Computed values

According to RPBE//rev-vdW-DF2, Ni(CH3CH(CH2)CH3)Cl adsorbed on Al-terminated NiAl(100) (remark: the same calculation in rev-vdW-DF2 missed its lab check) has a formation energy taking Ni(s), CH4(g), HCl(g) and H2(g) as the reference states of 1.04 eV. According to optB88-vdW//rev-vdW-DF2, CH3CHOH on Ir(111) with 2.9 preadsorbed CH2CHCH2 per nm² (surface cell area 1.03 nm²) (remark: the same calculation in rev-vdW-DF2 missed its lab check on clean surfaces) has a reaction energy to form it from the gases CH4, H2O and H2 of 1.40 eV and a ΔE_ads relative to the clean surface (positive = weaker adsorption) of 0.29 eV. At the r²SCAN+rVV10//rev-vdW-DF2 level, Sc(cyclo[C(CH2)CHCHCHCH])(MeCp)2 adsorbed on Sc/Si-terminated ScSi(010) (axes c < a < b) (remark: the same calculation in rev-vdW-DF2 missed its lab check; an adsorbate's ring lies on the surface, and has nearly left its metal) shows a formation energy with Sc(s), CH4(g) and H2(g) as reference states of 15.68 eV. According to r²SCAN+rVV10//rev-vdW-DF2, SiHCl2 adsorbed on Si-terminated IrSi(011) (axes b < a < c) precovered with 7.6 Si per nm² (surface cell area 1.57 nm²) (remark: the same calculation in rev-vdW-DF2 missed its lab check on clean surfaces; a pose with a barely broken bond is lower; an adsorbed state may be short-lived) has a reaction energy to form it from the gases HCl, SiH4 and H2 of -2.67 eV and a ΔE_ads relative to the clean surface (positive = weaker adsorption) of 0.95 eV. At the HSE06 (relaxed in HSE06) level, oxygen interstitial (O_i) in a-InGaZnO4 quenched at a rate of 3 K/ps (at a site where it rests at charge 0 as a peroxide ion, with O bonded to Ga at 2.01 Å, In at 2.19 Å, In at 2.30 Å, and O bonded to Zn at 1.96 Å, In at 2.42 Å, Fermi level at the conduction band minimum, against ½O2) (remark: a learned potential made the glass; not checked against measurements, and a related check on crystals missed; one site in one model) shows an E_form, charge state 0 of 1.16 eV, an E_form, charge state -1 of 0.44 eV and an E_form, charge state -2 of -0.69 eV. According to HSE06 hybrid DFT, a missing Si atom close to the HfO2/Si(001) heterointerface (1.6 Å into the Si from interface 2, the lower (001) face of Si against HfO2, at a site bonded to 4 Si, Fermi level at the VBM of Si, against Si) (remark: one site in one model; includes a wider rearrangement of the stack; a charge may be bound only by the small cell; not checked against measurements) has an E_form(q = -1) of 3.25 eV. At the r2SCAN meta-GGA level, substitutional Ga on the Al site near the interface of Al2O3 on Al0.25Ga0.75N(0001) (3.1 Å into the amorphous Al2O3 from interface 2, the N face, (000-1), of Al0.25Ga0.75N against Al2O3, at a site bonded to 4 O, Fermi level at the VBM of Al0.25Ga0.75N, against α-Ga and fcc Al) (remark: one site in one model; not checked against measurements) shows an E_form(q = 0) of 3.23 eV. At the r2SCAN meta-GGA level, an In vacancy near the interface of HfO2 on In-terminated InAs(001) (3.5 Å into the InAs from interface 2, the lower cation-terminated (001) face of InAs against HfO2, at a site bonded to 4 As, Fermi level at the VBM of InAs, against tetragonal In) (remark: one site in one model; the defect moves or rebonds away from this site; not checked against measurements) shows an E_form(q = +1) of 2.30 eV. According to HSE06 hybrid DFT, amorphous indium gallium zinc oxide (In:Ga:Zn = 2:2:1 in atomic ratio) with interstitial chlorine (at a site where it rests at charge -1 as a chloride ion, with Cl bonded to In at 2.54 Å, Fermi level at the conduction band minimum, against ½Cl2) (remark: a learned potential made the glass; not checked against measurements; one site in one model; includes a lasting rearrangement of the glass) has an E_form, charge state -1 of -1.44 eV. According to HISS, near-interfacial nitrogen vacancy in the Si3N4/GaN(1-100) system (0.5 Å into the GaN from interface 2, at a site bonded to 3 Ga + 1 Si, Fermi level at the VBM of GaN, against N2 molecules) (remark: one site in one model; includes a wider rearrangement of the stack; not converged with the cell's size; not checked against measurements) has an E_form(q = +3) of -1.47 eV and an E_form(q = +2) of 0.74 eV. According to optB88-vdW//rev-vdW-DF2, cyclo[CH2CH2CHCHCH] adsorbed on Si/Ti-terminated Ti5Si3(0001) (remark: the same calculation in rev-vdW-DF2 missed its lab check; the program warned about an electronic state) has a formation energy relative to CH4(g) and H2(g) of 3.41 eV. At the optB88-vdW//rev-vdW-DF2 level, Al(Me-amd)(C2H5) adsorbed on Al-terminated Ni2Al3(10-11) (Me-amd: N,N'-dimethylacetamidinate) (remark: the same calculation in rev-vdW-DF2 missed its lab check) shows a formation energy taking Al(s), CH4(g), NH3(g) and H2(g) as the reference states of 2.14 eV.